Simulation summary

Task: estimate the r²SCAN result for interstitial B in c-Si (remark: may be far off, from a poor partition).
Answer: Q_Bader(B), q = -1 -2.08 e

Q: What does r²SCAN give for interstitial B in rutile TiO2 [P4_2/mnm]?
A: The Q_Bader(B), q = +3 is 2.42 e.

Q: What does r²SCAN give for substitutional B on the Si site in zircon-type HfSiO4?
A: The Q_Bader(B), q = +1 is 2.42 e and the Q_Bader(B), q = -1 is 2.43 e.

Q: What does r²SCAN give for substitutional B on the Si site in beta-MoSi2 (remark: may be far off, from a poor partition)?
A: The Q_Bader(B), q = -1 is -0.55 e.

Q: What does r2SCAN+rVV10 give for substitutional B on the S site in wurtzite CdS [P6_3mc]?
A: The Q_Bader(B), q = +3 is 1.04 e, the Q_Bader(B), q = +1 is 1.02 e and the Q_Bader(B), q = -1 is -0.57 e.

Q: What does r²SCAN give for B on Hf's site in HfZrO4 [Cmmm] (remark: this charge state isn't settled)?
A: The Q_Bader(B), q = +3 is 2.42 e, the Q_Bader(B), q = +2 is 2.42 e and the Q_Bader(B), q = -1 is 2.42 e.

Task: estimate the r²SCAN result for substitutional B on the Ga site in ZnInGaO4 [R3m].
Answer: Q_Bader(B), q = +2 2.43 e and Q_Bader(B), q = 0 2.41 e

Q: What does r²SCAN give for substitutional B on the Si site in zinc-blende SiC?
A: The Q_Bader(B), q = -1 is 1.77 e.

Task: estimate the r²SCAN result for substitutional B on the O site in polar orthorhombic HfO2 [Pca2_1] (Wyckoff 4a site, coordinated by 3 Hf and 1 O, mean neighbour distance 2.21 Å).
Answer: Q_Bader(B), q = -3 -1.83 e

Task: estimate the r2SCAN+rVV10 result for substitutional B on the Mo site in 2H-MoS2.
Answer: Q_Bader(B), q = 0 1.59 e and Q_Bader(B), q = -2 1.59 e